Calculated properties

BEEF-vdW (Quantum ESPRESSO) run on O_ads on Ru(0001) covered with one monolayer of Pd (strain = -1.3%) finished: O adsorption energy at 1/4 ML = -0.66 eV
HSE06 (our DFT code, free layers: 2, k points: 12, layers: 4) run on oxygen on Ta(110) at -2% strain finished: O adsorption energy at 1/4 ML = -5.06 eV, change in work function at 1/4 ML = -0.52 eV
the mean of r2SCAN and BEEF-vdW run on O adsorbed on the Al/Mo/Al(111) sandwich structure finished: O adsorption energy at 1/4 ML = -4.18 eV, O adsorption energy from 1/4 to 1/2 ML = -4.46 eV, O adsorption energy from 1/2 to 1 ML = -5.19 eV, change in work function at 1/4 ML = 0.05 eV, upright O vibration at 1/4 ML = 375 cm⁻¹, energy of swapping the top two layers under oxygen = 0.99 eV/atom
r2SCAN (VASP, four layers) run on O adsorbed on the Os/Rh/Os(0001) sandwich structure finished: O adsorption energy at 1/4 ML = -2.82 eV, change in work function at 1/4 ML = -0.08 eV
the mean of r2SCAN and BEEF-vdW run on atomic oxygen on a +5% strained Re(0001) surface finished: O adsorption energy at 1/4 ML = -3.87 eV, O adsorption energy from 1/4 to 1/2 ML = -3.73 eV, O adsorption energy from 1/2 to 1 ML = -3.21 eV, change in work function at 1/4 ML = 0.11 eV, upright O vibration at 1/4 ML = 496 cm⁻¹, energy of swapping the top two layers under oxygen = 0.00 eV/atom
the mean of r2SCAN and BEEF-vdW run on oxygen on Mo(110) at +2.1% strain finished: O adsorption energy at 1/4 ML = -4.31 eV, O adsorption energy from 1/4 to 1/2 ML = -4.02 eV, O adsorption energy from 1/2 to 1 ML = -3.50 eV, upright O vibration at 1/4 ML = 467 cm⁻¹, energy of swapping the top two layers under oxygen = 0.00 eV/atom
the mean of r2SCAN and BEEF-vdW run on +2%-strained Co/Rh/Cu(111) surface (one Co layer) with adsorbed oxygen finished: O adsorption energy at 1/4 ML = -2.83 eV, energy of swapping the top two layers under oxygen = 0.46 eV/atom
BEEF-vdW (Quantum ESPRESSO, free layers: 2, k points: 12, layers: 4) run on atomic oxygen on a -4% strained Ag(111) surface finished: O adsorption energy at 1/4 ML = -0.09 eV, change in work function at 1/4 ML = 1.71 eV
RPA (GPAW) run on oxygen on Ni(111) finished: O adsorption energy at 1/4 ML = -1.78 eV, O adsorption energy from 1/4 to 1/2 ML = -0.89 eV
r2SCAN (VASP, four layers) run on atomic oxygen on a +4% strained Rh(111) surface finished: O adsorption energy at 1/4 ML = -2.33 eV, change in work function at 1/4 ML = 0.33 eV
BEEF-vdW (VASP, free layers: 2, k points: 12, layers: 4) run on atomic oxygen on the Tc monolayer supported on Au(111) finished: O adsorption energy at 1/4 ML = -4.34 eV
the mean of r2SCAN and BEEF-vdW run on atomic oxygen on a Pt monolayer on Ir/Pt(111) at a strain of +2.5% finished: O adsorption energy at 1/4 ML = -1.13 eV, O adsorption energy from 1/4 to 1/2 ML = -0.79 eV, O adsorption energy from 1/2 to 1 ML = 0.04 eV, upright O vibration at 1/4 ML = 394 cm⁻¹, energy of swapping the top two layers under oxygen = -0.14 eV/atom
r2SCAN (VASP, free layers: 2, k points: 12, layers: 4, spin orbit: False) run on oxygen on a monolayer of Ir on Ir on Ru(0001) at -4.2% strain finished: O adsorption energy at 1/4 ML = -1.52 eV, upright O vibration at 1/4 ML = 569 cm⁻¹
r2SCAN (VASP, free layers: 2, k points: 12, layers: 4) run on atomic oxygen on the Pd–Pd–Pt(111) surface finished: O adsorption energy at 1/4 ML = -1.50 eV
HSE06 (VASP, free layers: 2, k points: 12, layers: 4) run on oxygen on a monolayer of Rh on Os on Pt(111) at +2% strain finished: O adsorption energy at 1/4 ML = -1.73 eV, O adsorption energy from 1/4 to 1/2 ML = -1.44 eV, change in work function at 1/4 ML = 0.95 eV
r2SCAN (VASP, free layers: 2, k points: 12, layers: 4) run on atomic oxygen on the Co monolayer supported on Ni(111) finished: O adsorption energy at 1/4 ML = -2.83 eV, change in work function at 1/4 ML = 0.48 eV
HSE06 (our DFT code, free layers: 2, k points: 12, layers: 4) run on O_ads on Pt(111) covered with one monolayer of Tc (strain = +4%) finished: O adsorption energy at 1/4 ML = -4.25 eV, O adsorption energy from 1/4 to 1/2 ML = -3.48 eV, change in work function at 1/4 ML = -0.10 eV
the mean of r2SCAN and BEEF-vdW run on O_ads on Os(0001) covered with one monolayer of Pd (strain = -2.7%) finished: O adsorption energy at 1/4 ML = -0.70 eV, energy of swapping the top two layers under oxygen = -0.020 eV/atom
the mean of r2SCAN and BEEF-vdW run on atomic oxygen on a +2% strained Fe(110) surface finished: O adsorption energy at 1/4 ML = -3.45 eV, O adsorption energy from 1/4 to 1/2 ML = -2.37 eV, O adsorption energy from 1/2 to 1 ML = -1.43 eV, change in work function at 1/4 ML = 0.56 eV, upright O vibration at 1/4 ML = 465 cm⁻¹, energy of swapping the top two layers under oxygen = 0.00 eV/atom
the mean of r2SCAN and BEEF-vdW run on atomic oxygen on a +1% strained Ir(111) surface finished: O adsorption energy at 1/4 ML = -1.66 eV, O adsorption energy from 1/4 to 1/2 ML = -1.36 eV, O adsorption energy from 1/2 to 1 ML = -0.5 eV, change in work function at 1/4 ML = 0.18 eV, upright O vibration at 1/4 ML = 469 cm⁻¹, energy of swapping the top two layers under oxygen = 0.00 eV/atom
r2SCAN (VASP, free layers: 2, k points: 12, layers: 4) run on atomic oxygen on an Os monolayer on Pt/Os(0001) at a strain of +4% finished: O adsorption energy at 1/4 ML = -3.43 eV, change in work function at 1/4 ML = -0.30 eV
r2SCAN (our DFT code, four layers) run on O_ads on W(110) covered with one monolayer of Mo (strain = +1%) finished: O adsorption energy at 1/4 ML = -4.51 eV, upright O vibration at 1/4 ML = 486 cm⁻¹
the mean of r2SCAN and BEEF-vdW run on atomic oxygen on the Al monolayer supported on Ir(111) finished: O adsorption energy at 1/4 ML = -4.90 eV, change in work function at 1/4 ML = 0.23 eV, energy of swapping the top two layers under oxygen = 1.3 eV/atom
BEEF-vdW (VASP, free layers: 2, k points: 12, layers: 4) run on atomic oxygen on the Fe monolayer supported on Cu(111) finished: O adsorption energy at 1/4 ML = -3.10 eV, upright O vibration at 1/4 ML = 468 cm⁻¹